First-principles data

| Crystal | Symmetry | System | Theory | Remark | Result |
|---|---|---|---|---|---|
| substitutional In on the Al site near the amorphous Al₂O₃/bixbyite In₂O₃(001) interface | - | interface 1, depth 1.7 Å into a-Al₂O₃, 4 oxygen neighbors | HISS | one site in one model; shallow levels aren't counted | stable defect charge q over the entire band gap of bixbyite-type In₂O₃ 0.00 e |
| rs-AlN with 8.33 cation% Be and 8.33 cation% Si | - | stress-free, Al₄₀Be₄Si₄N₄₈ SQS supercell, one configuration | r2SCAN+rVV10 | - | effective coordination of N atoms 5.8; mean N bond length 1.990 Å |
| nickel trialuminide | Pnma, orthorhombic | cementite structure with lattice parameters c < a < b, shear on the (010) plane in the [100] direction, remaining stresses relaxed to zero | r2SCAN | - | Ni-Al bond length (most elongated bond of this type) under a shear strain of 17.5% 2.689 Å; Ni-Al bond length (most elongated bond of this type) under a shear strain of 21% 2.799 Å; Ni-Al bond length (most elongated bond of this type) under a shear strain of 22.8% 2.865 Å; Ni-Al bond length (most elongated bond of this type) under a shear strain of 24.5% 2.960 Å |
| one strontium atom on free-standing monolayer 1H-WS₂ with oxygen in place of one sulfur of the upper face | - | as adsorbed, bottom-side approach | r2SCAN+rVV10 | - | Q_B(Sr) 1.07 e; nearest-neighbor Sr–S distance 2.95 Å |
| first transition state in the aqueous cleavage of the Si-H bond of Si(OH)-H on an edge of a ten-atom cage cut from silicon and capped with H, as on a (100) face (a cluster model of silicon) by water (helped by NH3) | - | 3 further explicit waters, etchant at 1 mol/L, associative path; at this point: Si-O forms and H transfer | B3LYP-D4/C-PCM | - | r(Si–H_leaving) 1.497 Å; imaginary frequency magnitude 826 1/cm; incipient Si–O bond length 1.906 Å; angle between the forming bond and the leaving-group bond 85 degrees |
| diffusion of the Ge interstitial or interstitialcy along the Σ5 (001) twist grain boundary in diamond-cubic Si | - | charge state 0 | DD-PBE0 | not checked against measurements | energy barrier to migration along [310] 1.51 eV; energy barrier to migration along [1̄30] 1.64 eV; minimum migration barrier over directions, relative to the bulk value 0.96 eV; migration barrier in the easiest direction minus the bulk's, plus the segregation energy -0.63 eV |
| gallium nitride | - | Al–Li complex (Al_Ga–Li_Ga), total magnetic moment 3 μB for q = +1 and 2 μB for q = 0 | DD-r2SCAN | the same atoms are lower as another defect; the spin is unsure; the carrier changes its orbital on the way; from an extrapolated curve; such barriers missed their lab check, and real ones can be far lower | ΔE_b for hole capture, q = 0 (classical, from potential energy curves along the configuration coordinate) 0.04 eV; hole capture barrier from Marcus theory (initial charge state 0) 0.04 eV |
| a-GaZnO (Ga:Zn = 1:2) | - | O atom (bonded to 4 Zn; 3.87 Å from the defect) at an O vacancy with one H 2.1 Å away (charge +1; as H on metal; the missing O was bonded to 3 Ga; the metals nearest to the vacant site are Ga at 1.9 Å, Ga at 2.2 Å, Ga at 2.4 Å, Zn at 2.6 Å and Zn at 2.7 Å) | r2SCAN | such values missed their lab check; a learned potential made the glass | ¹⁷O quadrupolar coupling constant C_Q 1.13 MHz; asymmetry η_Q of the quadrupole coupling tensor 0.75 |
| fully strained Si₀.₇₅Ge₀.₂₅ on Si(001) | - | Si atom (bonded to 3 Si at 2.35 to 2.50 Å; 2.0 Å from the defect's centre; 7.6 Å into the Si0.75Ge0.25 from the other interface) at a Si vacancy (charge -1; spin moment 1 μB; 7.6 Å into the Si0.75Ge0.25 from the interface) in a stack | PBEsol ΔSCF on HSE06 geometries | atoms' shifts narrowly missed their lab check; one small model of the interface; includes a move of the unpaired electrons, which photoemission may not show; the frozen core made Si's shifts 12% too large in test molecules | Si 2p core-level shift due to final-state screening, measured from the interior average of the Si₀.₇₅Ge₀.₂₅ with the defect absent -0.43 eV |
| Br-substituted a-HfO₂ that started with 6.7 OH per nm², with 0.8 Br per nm² replacing OH | - | recoil ejection of Br from the surface, outermost Br atom with 1 Br-Hf bond to the surface, recoil along the outward surface normal, 1.19 nm² cell, 0 K | r2SCAN | a learned potential made the glass | bond length d_Br–Hf to the substrate before the impulse 2.69 Å; Bader effective charge of the struck bromine atom before momentum transfer -0.70 e; average Bader charge on the bonded Hf neighbours prior to recoil 2.60 e |
| bixbyite Dy2O3 | - | Pd on Dy's site, on the 8a site with 6 O neighbours at a mean 2.28 Å | HSE06 | less sure for a partly filled d or f shell; the host's gap may be too narrow | (+/0) charge transition level above the VBM 2.31 eV; (+/0) charge transition level below the CBM 3.15 eV; (0/-) charge transition level above the VBM 2.58 eV; (0/-) charge transition level below the CBM 2.88 eV; (-/2-) charge transition level above the VBM 3.90 eV; (-/2-) charge transition level below the CBM 1.56 eV |
| initially bare α-Al2O3(1-102), after replacing 6.6 O per nm² by 2 Br each | - | 1.22 nm² cell | HSE06//r2SCAN+rVV10 | a rebuilt layer, which a real surface needn't reach | ΔV_vac relative to the unmodified surface, referenced to the bulk-like potential in the slab interior 1.88 eV |
| clean (100)-oriented TiN surface | - | surface Ti atom (bonded to 5 N, and to I of the adsorbate; 0.1 Å below the adsorbate-free surface's top heavy atom; one of 3 alike) beside reacted SiI4 (split into I3Si (on Ti) and I (on Ti)), surface concentration Γ = 0.86 nm⁻² | PBEsol ΔSCF on r2SCAN+rVV10 geometries | its lab check passed, but had no case like this; its calibration, in a metal, may not carry over; other products may be lower | BE(Ti 2p3/2) relative to the Fermi edge with single-line experimental calibration 454.92 eV |
| initial complex formed between Pt(CH₃)₂(CO) and CH₃OH in the gas phase before the oxidative-addition step that yields PtH(CH₃O)(CH₃)₂(CO) | - | 2S+1 = 1 | ωB97M-V//ωB97X-D3(BJ) | not checked against measurements | enthalpy relative to the separated reactants at 298 K -73.8 kJ/mol |
| initially bare α-MoO3(010), after replacing 0.8 O per nm² by S | - | reaction O(surface) + 1/2 S2(g) → S(surface) + 1/2 O2(g), surface area of 1.29 nm² per cell | r2SCAN+rVV10 | not checked against measurements; the slab may be too thin | mean ΔE_rxn from zero up to this coverage 1.55 eV |
| SiH₂Cl₂* → SiH₂Cl* + Cl* over Si-terminated NiSi₂(111) in the presence of 7.8 CO per nm² | - | in-plane cell area 1.15 nm² | RPBE//rev-vdW-DF2 | the surface itself rearranges; the layer rearranges into a lower form than its reference; an adsorbed state may be short-lived; the layer has a lower arrangement that the search missed; counts from the reactant's rearranged layer; the top may be too high, as its layer is in a higher form than the reactant's; the layer is metastable; the reactant is unbound in this method, so this means little | activation barrier relative to the adsorbed reactant 0.78 eV |
| amorphous In-Ga oxide (In:Ga = 1:1) | - | O atom (bonded to 4 In at 2.15 to 2.30 Å), defect-free, quenched sample 7 | HSE06 on r2SCAN geometries | such values missed their lab check; a learned potential made the glass | ¹⁷O quadrupolar coupling constant C_Q 2.90 MHz |
| SiH₂Cl₂ adsorbate on pristine zb ZnS(110), no passivation | - | not dissociated, surface concentration 0.82E14 cm-2 | HSE06-D3//r2SCAN+rVV10 | the same calculation in r2SCAN+rVV10 missed its lab check | adsorption energy (negative if bound) -0.72 eV |
| Cr in the Mo Σ17 (530)[001] symmetric tilt GB (bcc) | - | Mo substitutional site, 3.0 Å off the boundary plane, 1 solute/0.87 nm² | r2SCAN | this method missed its lab check | segregation energy relative to a substitutional site in bulk Mo (negative = favorable segregation) 0.00 eV |
| Ge-doped AlSb (F-43m, 2.7×10²⁰ cm⁻³, 1.56% of Sb sites substituted) | - | periodically arranged neutral impurities, cell dimensions from r2SCAN+rVV10 for the undoped crystal, no spin-orbit interaction | LAK on r2SCAN geometries | not checked against measurements | rigid-band E_V − E_F of the undoped host at the same hole density 0.115 eV; DOS(E_F) of the pristine host under equivalent rigid-band hole doping 3.6e+21 per eV per cm³ |
| amorphous multicomponent oxide with In, Ga and Zn cations in a mole ratio of 1:3:6 | - | Zn atom (bonded to 4 O; 3.69 Å from the defect) at an O vacancy holding two H (charge +2; as one H on metal and a hydroxyl; the missing O was bonded to 4 Zn; nearest metals Zn at 1.8 Å, Zn at 2.1 Å, Zn at 2.7 Å, Zn at 2.9 Å and Ga at 3.5 Å) | r2SCAN | not checked against measurements; a learned potential made the glass; without the cell's charged background, about 0.2 eV higher per unit of positive charge; with the core hole its sign may differ | Zn 1s binding energy shift without final-state effects, relative to the Zn average in the defect-free film 0.24 eV; initial-state ΔBE(Zn 1s) vs. the same atom without the defect 0.16 eV |
| otherwise adsorbate-free InP(110) surface | - | reaction H* + H* → H2(g) (recombinative desorption) at two bonded surface atoms (In-H and P-H), A = 1.47 nm² per surface cell | r2SCAN+rVV10 | this method missed its lab check on barriers; a higher saddle may lie on the way | ΔE‡ 1.65 eV; reverse reaction barrier relative to the adsorbed product state 1.46 eV |
| uncovered (111) face of rhodium | - | W atom (in F4W; bonded to 4 F, and to Rh of the surface) of the adsorbed product of the step WF5* → WF4* + F* (earlier: WF6 dissociates at its bond to F), surface concentration Γ = 1.01 nm⁻² | r2SCAN ΔSCF on r2SCAN+rVV10 geometries | its lab check passed, but had no case like this; its calibration, in a metal, may not carry over; the product may have lower forms; less sure for a transition metal in a compound | BE(W 4f7/2) relative to the Fermi edge with single-line experimental calibration 34.17 eV |
| Ir(EtCp)(cod) adsorbed on Ir(211) precovered with 7.7 O per nm² | - | 1.82 nm² cell, cod: 1,5-cyclooctadiene | RPBE//rev-vdW-DF2 | the same calculation in rev-vdW-DF2 missed its lab check on clean surfaces | adsorption energy E_ads (negative = bound) -0.37 eV |
| Hf₀.₅Zr₀.₅O₂/SiO₂ gate stack on Si(001) | - | Si atom (bonded to 1 H at 1.45 Å and 3 O at 1.61 to 1.71 Å; bonded to the added H; 1.2 Å into the amorphous SiO2 from the SiO2/Hf0.5Zr0.5O2 interface nearest the channel's lower face) at interstitial H (charge -1; 2.2 Å into the amorphous SiO2 from the SiO2/Hf0.5Zr0.5O2 interface nearest the channel's lower face) in a stack | r2SCAN ΔSCF on HSE06 geometries | atoms' shifts narrowly missed their lab check; one small model of the interface; the frozen core made Si's shifts 12% too large in test molecules | XPS binding-energy shift of Si 2p from the same atom's defect-free value -1.12 eV |
| O-vacancy defect in amorphous SnO₂ | - | site-averaged | HSE06 | a learned potential made the glass; not checked against measurements | lowest vacancy hopping barrier for a single hop in the +2 charge state 0.79 eV |
| interstitial hydrogen near the interface of amorphous SiO₂ on (010) β-Ga₂O₃ | - | 1.6 Å into the amorphous SiO2 from interface 2, bonded to 1 O at charge +1, bonded to 1 Ga at charge -1, Fermi level at the VBM of β-Ga2O3, against H2 molecules | HSE06 | one site in one model; not checked against measurements | defect formation energy in charge state +1 -3.87 eV |
| uncovered (111) face of copper | - | W atom (in Cl3W; bonded to 3 Cl, and to 4 Cu of the surface) of the adsorbed product of the step WCl4* → WCl3* + Cl* (earlier: WCl5 dissociates at its bond to Cl), surface concentration Γ = 1.14 nm⁻² | r2SCAN ΔSCF on r2SCAN+rVV10 geometries | not checked against measurements; the product may have lower forms; about the mean of a spin-split line; less sure for a transition metal in a compound | E_B(W 4f7/2) + Φ(adsorbate-free surface) − E_B(W 4f7/2 of W bonded to 6 F in gas-phase WF₆) -8.93 eV; tungsten 4f7/2 chemical shift (initial-state part, relative to tungsten bonded to 6 F in WF₆ vapour, after adding the work function of the surface without adsorbates) -4.43 eV; final-state (FS) term of the W 4f7/2 CLS (ref. W bound to 6 F in WF₆ gas, adsorbate-free surface WF added) -4.50 eV |
| a-InZnO (In:Zn = 1:3) | - | Zn atom (bonded to 4 O at 1.98 to 2.08 Å), melt-quench model no. 6, without defects | HSE06 on r2SCAN geometries | such values missed their lab check; a learned potential made the glass | ⁶⁷Zn quadrupolar coupling constant C_Q 21.3 MHz |
| short-circuited VN(111)/wz-ZnO(0001)/VN(111) heterostructure with each electrode terminated by its V plane | - | thickness 8 cation planes, NaCl-type VN strained to the film, monodomain | PBEsol with a finer k-mesh on r2SCAN+rVV10 geometries | the same calculation in r2SCAN+rVV10 missed its lab check; an electrode reconstructed; an interface reacted; carriers spilled into the film in r2SCAN+rVV10, so barriers and fields reflect a pinned band edge, not the interface; includes any change in the interface's bonding | switching-induced shift of the electron injection barrier (P away from minus toward the electrode) -0.96 eV |
| reaction SiCH2CHCH2* → CH2CHCH2* + Si* on Ni/Si-terminated NiSi(010) (axes b < a < c) | - | - | optB88-vdW//rev-vdW-DF2 | the same calculation in rev-vdW-DF2 missed its lab check; the barrier may be too low, as DFT didn't follow the whole path | activation barrier relative to the adsorbed reactant 0.61 eV |
| amorphous multicomponent oxide with In, Ga and Zn cations in a mole ratio of 1:1:2 | - | random O atom, pristine structure | r2SCAN with a full core hole | such values missed their lab check; a learned potential made the glass | E_centroid (O K-edge XAS, 528–548 eV, 1 eV broadening, calibrated to expt. ZnO peak, avg. of the 3 sites bonded to 3 In + 1 Zn) 538.44 eV; normalized first moment of the O K-edge absorption spectrum over 528–548 eV (1 eV broadening, calibrated to the measured ZnO peak, 7-site average for O bound to 1 In, 1 Ga and 1 Zn) 538.55 eV; normalized first moment of the O K-edge absorption spectrum over 528–548 eV (1 eV broadening, calibrated to the measured ZnO peak, 6-site average for O bound to 1 In, 1 Ga and 2 Zn) 538.55 eV; E_centroid (O K-edge XAS, 528–548 eV, 1 eV broadening, calibrated to expt. ZnO peak, avg. of the 3 sites bonded to 1 In + 2 Zn) 538.39 eV; E_centroid (O K-edge XAS, 528–548 eV, 1 eV broadening, calibrated to expt. ZnO peak, avg. of the 9 sites bonded to 1 In + 3 Zn) 538.61 eV; center of gravity of the O K-edge absorption from 528 to 548 eV (mean of the 3 sites coordinated to 4 Zn, 1 eV broadening, energy scale calibrated to the measured ZnO peak) 538.46 eV |